an O vacancy with added N near the interface of amorphous SiO2 on amorphous InGaZnO4 (3.1 Å into the amorphous InGaZnO4 from interface 2) was studied in HSE06 (remark: one site in one model; a metastable level; the glass itself may hold the carrier; the passivant doesn't stay bonded at the defect; the defect moves or rebonds away from this site; includes a wider rearrangement of the stack; an unsure charge correction; its depth differs with its charge; this method missed its lab check), where its transition level above valence band of amorphous InGaZnO4 (+5/+4) equals 2.31 eV.